Sn2ZnO3 in C2/m (+3% biaxial strain in the (001) plane, other dimensions held) was studied in DFT (PBEsol), where its energy difference ΔE with respect to the unstrained lattice equals 12.88 meV per atom and its ⟨σ∥⟩ (tension positive) equals 4.073 GPa. Within DFT (PBEsol), lanthanum cobalt vanadium sulfide (La₂CoVS₆) in P4/mmm is found to have a volume of 18.4 Å³ per atom. Within hybrid DFT (HSE06), PbSeSnTe in R3m (-2.4% axial strain in the [0001] direction) is found to have a computed direct gap Eg,dir of 0.449 eV. Within DFT (PBEsol), Hg₇S₅Se₂ in R3m (at the lattice parameters of Cd₇S₅Se₂) is found to have a mean nearest-neighbour distance of 2.547 Å and a mean bond length between the Hg site and its 4 nearest neighbours of 2.558 Å. hetaerolite (Mn₂O₄Zn) (-2.4% axial strain in the [001] direction) was studied in DFT (PBE) (remark: not the ground state), where its magnetization M equals 1.14 μB per atom. SSeZr in P3̄m1 was studied in PBE+D3(BJ), where its second-order elastic constant C44 equals 13.52 GPa and its Hill-averaged Poisson ratio equals 0.251. BLiS₂ in P3m1 was studied in SevenNet-l3i5 (machine-learned potential), where its lowest optical phonon frequency at Γ (imaginary shown as negative) equals 138.0 cm-1. Within DFT (PBEsol), zirconium titanium nitride (Zr₄Ti₃N₇) in C2/m (under biaxial strain of +2% in the (001) plane, other dimensions fixed) is found to have a mean nearest-neighbour distance of 2.198 Å, a shortest Ti nearest-neighbour distance of 2.141 Å and a longest Ti bond length in the first coordination shell of 2.280 Å. Within PBE+D3(BJ), Bi₂STe₂ in R3̄m (+2.4% (0001) biaxial strain) is found to have an out-of-plane strain ε⊥ for the (0001) orientation of -2.823 %. CO₈Si₃ in Cmmm was studied in SevenNet-l3i5 (machine-learned potential) (remark: doubtful: it relaxed to a cell whose proportions differ from the given one's by over 8%; without LO-TO splitting), where its maximum zone-center phonon frequency (no LO-TO splitting) equals 998 cm-1. Cl₃GaI₃Sb in P3 was studied in RPBE+D3, where its computed Eg equals 1.83 eV. tungsten aluminum nitride (W₂AlN) in P6₃/mmc was studied in DFT (PBEsol), where its volume equals 12.6 Å³ per atom.